First-principles data

Task: estimate the HSE06 with spin–orbit coupling result for B for Si in plane 5 (site 2, with 4 Si as neighbours) at a contact of amorphous Ti0.50Si0.50 on Si, sample 5.
Answer: segregation energy from the bulk -0.73 eV and shift of the electron barrier 0.965 eV

Task: estimate the r2SCAN (our DFT code, on VASP's structure, k points: 4) result for the As impurity occupying Si site 1 in the amorphous Ti0.50Si0.50 contact film on Si (sample 1, neighbouring atoms: 4 Ti and 1 Si).
Answer: segregation energy from the bulk -1.09 eV and shift of the electron barrier 0.004 eV